crystal & system & method & remark & result \\
\hline
aqueous-phase hydrolysis of the Si-Ge linkage by water in the SiH$_{2}$(GeH$_{3}$)-GeH$_{3}$ cluster representing SiGe & no further explicit waters, etchant at 1 mol/L, direct path with no adduct & B3LYP-D4/C-PCM & this method missed its lab check; ωB97M-V's barriers for Ge and SiGe are far above those from measured etch rates & Gibbs energy rise at 25 °C (between the two points that set ωB97M-V's barrier) 173.5 kJ/mol \\
Cu(111) (clean surface) & surface Cu atom (bonded to 9 Cu, and to N of the adsorbate; 0.2 Å above the adsorbate-free surface's top heavy atom) beside intact adsorbed (3-aminopropyl)triethoxysilane, coverage 0.67 per nm² & r2SCAN on r2SCAN+rVV10 geometries & - & Bader charge of Cu (ground state) 0.17 e; Bader charge of Cu (with the core hole, counting its charge) 0.67 e \\